Computed values

At the DFT-LDA level, In2N5Sc2Y (Imm2) shows a calculated band-gap energy of 1.15 eV.
According to r2SCAN meta-GGA, a sheet of Hf3S2Se2Te2 has an electron work function of 4.97 eV.